Simulation summary

Crystal	System	Functional	Remark	Adsorption energy (negative if bound) [eV]
Ir(MeCp)(chd) adsorbed on Ir(211) precovered with 7.7 NH per nm²	1.82 nm² cell, chd: 1,3-cyclohexadiene	rev-vdW-DF2	this method missed its lab check on clean surfaces; an adsorbate's ring lies on the surface, and has nearly left its metal	-1.80
CH<sub>3</sub>CH(CH<sub>3</sub>)OH* on p-cymene-precovered Ru(0001) (0.6 cymene/nm²)	1.59 nm² cell, cymene: p-cymene	optB88-vdW//rev-vdW-DF2	the same calculation in rev-vdW-DF2 missed its lab check on clean surfaces	-0.94